Calculated properties

| Compound | System | Theory | Quadrupole coupling eQVzz/h of ⁶⁹Ga [MHz] | Net spin on the atom (in its Voronoi cell) [electrons] |
|---|---|---|---|---|
| hexagonal GaN | tin atom occupying a gallium lattice site neighboring a calcium atom occupying a gallium lattice site (Sn_Ga–Ca_Ga), charge +1, spin 1/2, about C1 symmetry, nucleus: Ga with 4 N at 1.92 to 1.96 Å, 1.96 Å from the atom with the most spin | r2SCAN on HSE06 geometries | 18.6 | -0.008 |